| formula | space group | system | functional | remark | result | expt. |
|---|---|---|---|---|---|---|
| Ti-Pt-Ni-Zn compound TiPtNiZn | I-4m2 | [100] axis strained uniaxially by -0.75% | DFT-PBEsol | - | V/N 13.3 Å³/atom | - |
| Ti2CS | R3m | - | DFT-r2SCAN | doubtful | phonon-limited basal-plane resistivity at room temperature 22.27 uOhm cm; 300 K lattice-scattering resistivity along c 40.06 uOhm cm; λ 0.064; 300 K electron mean free path 27.83 nm | Ti2CS (MAX phase, P63/mmc): resistivity = 52 μΩ cm (300 K, residual resistivity ratio 2.3) |
| CaLuLiS3 (calcium lutetium lithium sulfide) | C2/m | - | DFT-PBEsol | - | electron effective mass 0.36 mₑ | - |
| SnGe2C | R3m | under an applied pressure of 2 GPa | r2SCAN+SOC | - | V/N 18.9 Å³/atom | - |